DFT results

DFT-r2SCAN predicts that Bi at the coincidence boundary between Mo (001) and TiN (001) (most stable site, solute coverage 1 atom per 0.79 nm², 8:9 coincidence cell, 45° rotation, TiN strained -0.7% and -0.7%) (remark: an idealized interface, with no sites tried inside the TiN) has a distance from the Bi solute to the nearest Ti atom of 2.77 angstrom, a distance from the Bi solute to the nearest Mo atom of 2.85 angstrom, a distance from the Bi solute to the nearest N atom of 3.33 angstrom, a Bader charge of the bismuth solute of -0.45 e and a Voronoi volume VV of solute Bi of 19.8 Å3.